Simulation summary

Task: estimate the SCAN result for SnMgO2 [No. 129] (remark: doubtful: it includes the strain energy of another functional's geometry).
Answer: formation energy -1.98 eV/atom

Task: estimate the rev-vdW-DF2 result for B2NAs [No. 187] (remark: doubtful).
Answer: lattice constant c 6.637 Å

Task: estimate the SevenNet-0+D3(BJ) (machine-learned potential) result for Mg3Cd2ZnSe6 [No. 1] (P1-ordered, unlike-pair fraction 60%).
Answer: volume 26.3 Å³/atom

Task: estimate the DFT-PBE result for a free-standing 2D crystal of GeBiSbSe4 (remark: doubtful: the gap is so narrow that the bands may be crossed or inverted).
Answer: calculated smallest direct gap 0.427 eV

Task: estimate the DFT-PBEsol result for Hg2AsI [No. 166].
Answer: density 9.446 g/cm³, mean distance to the nearest neighbour 2.890 Å, lattice constant a 4.133 Å, lattice constant c 21.50 Å and mean distance from the Hg site to its 3 nearest neighbours 2.782 Å

Q: What does PBE+U give for Mg2GeCrO5 [No. 129]?
A: The volume is 11.8 Å³/atom.

Task: estimate the HSE06@PBE result for 3R-MoS2 [R3m].
Answer: calculated band gap 1.26 eV

Q: What does rev-vdW-DF2 give for TaNb4CN4 [No. 38]?
A: The density of states within about 0.2 eV of the Fermi level is 0.324 states/eV per atom.